With vdW-DF-cx, we obtain for MoTa$_{2}$ (C2/m, monoclinic) a mean atomic volume of 16.8 Å³ per atom.

With vdW-DF-C09, we obtain for CoCu5 (P4/mmm) (on the lattice of CoPt5) an electronic DOS in a window of about ±0.2 eV centered on the Fermi energy of 0.741 states/eV per atom, a spin polarization ratio near the Fermi energy of -54.12 % and a largest single-site spin moment (m$_{max}$) of 1.811 Bohr magnetons.

Calculations on ordered Ga$_{0.75}$Al$_{0.25}$P$_{0.25}$As$_{0.75}$ (R3m, rhombohedral) (under 6 GPa pressure) with B3PW91 yield a calculated minimum direct band gap of 2.573 eV.

Calculations on Cu3BiS2Te2 (Cmm2) with PET-OMat-S (machine-learned potential) yield an enthalpy of formation of 0.04 eV per atom.

With DD-PBE0, we obtain for LiO$_{4}$Cl (I$\bar{4}$2m, tetragonal) a calculated band gap E$_{g}$ of 10.89 eV.

Calculations on PtSnTiS$_{6}$ (R3, rhombohedral) (-1.2% (0001) biaxial strain) with r2SCAN yield a calculated minimum direct band gap of 1.158 eV.

Calculations on SnSi$_{5}$C$_{6}$ (Pmm2, orthorhombic) with PBEsol yield a K$_{0}$ of 204 GPa.

Calculations on Si2Ge3 (Imma) with PET-OMAD-S (machine-learned potential) yield a lattice thermal conductivity (κ$_{xx}$ + κ$_{yy}$ + κ$_{zz}$)/3 at room temperature of 36.50 W m⁻¹ K⁻¹ and a direction-averaged lattice contribution to the thermal conductivity at room temperature with every element isotopically pure of 41.93 W m⁻¹ K⁻¹.

With HSE06, we obtain for Mg3Sn3S4Se2 (P3m1) an electronic DOS in a window of about ±0.4 eV centered on the Fermi energy of 0.079 states/eV per atom.

Calculations on Sn$_{3}$PbTeSe$_{3}$ (Amm2, orthorhombic) with MACE-MPA-0 (machine-learned potential) yield a K$_{0}$ of 34 GPa.

Calculations on CuHf$_{4}$C$_{2}$S (P$\bar{6}$m2, hexagonal) with r2SCAN yield an enthalpy of formation of -1.01 eV per atom.

Calculations on BiNa$_{2}$KBr$_{6}$ (R3, rhombohedral) (+1.6% (0001) biaxial strain) with revTPSS yield a calculated band gap E$_{g}$ of 3.79 eV.

With PBEsol, we obtain for MgGaAlSeS2Te (P1) a relative permittivity ε$_{r}$ (electronic contribution, averaged over directions) of 6.253 and a long-wavelength refractive index n$_{∞}$ averaged over polarisation directions of 2.501.

With r2SCAN, we obtain for SnZrS$_{3}$Se (C2/m, monoclinic) a m$_{e}$* of 0.24 m₀.

Calculations on Ga$_{4}$Ni$_{3}$CoGe$_{4}$ (I$\bar{4}$2m, tetragonal) (-2.4% uniaxial deformation along [110]) with r2SCAN yield a lowest zone-center optical phonon frequency (negative if imaginary) of 94.62 cm⁻¹.

Calculations on Cd3Se2Te (P3m1) (-1.5% biaxial strain in the (0001) plane) with WC yield a mean atomic volume of 29.9 Å³ per atom.